Computed values

compound  space group  system  theory  result
Ir7NiSn4  C2/m, monoclinic  -  LDA  electronic density of states near the Fermi level (within about 0.4 eV) 0.661 states/eV per atom
Ti2Nb2GaC3  P63/mmc, hexagonal  Mn atom occupying a Ti lattice site (Mn_Ti), x_Mn = 25%  r2SCAN+rVV10  electronic density of states near the Fermi level (within about 0.4 eV) 0.387 states/eV per atom; degree of spin polarisation around EF -5.76 %; M_tot per cell 1.76 μB; highest spin moment of any atom 2.174 μB